Simulation summary

With DFT-HSE06, we obtain for GeCu₂O₄ (C2/c) ((110) biaxial strain, ε∥ = -1.5%, ε⊥ = 0) a theoretical band gap of 3.2 eV.